When GaB5N3P3 [Amm2] (at 1 gigapascals) is calculated with GFN1-xTB (tight binding), the average DOS within approximately ±0.4 eV of the Fermi level is 0.047 states/eV per atom. We ran r2SCAN+rVV10 on Ru2CoNiSi8 [P2/m] (at 1.5 GPa) and found that its average DOS within approximately ±0.4 eV of the Fermi level is 0.359 states/eV per atom. When InCuO [Cmme] (at 15 GPa) is calculated with PBE, the average DOS within approximately ±0.4 eV of the Fermi level is 0.238 states/eV per atom. We ran r2SCAN+rVV10 on the tantalum vanadium tungsten carbide TaV4WC6 [P-6] (-1.6% biaxial strain parallel to (0001)) and found that its average DOS within approximately ±0.4 eV of the Fermi level is 0.812 states/eV per atom.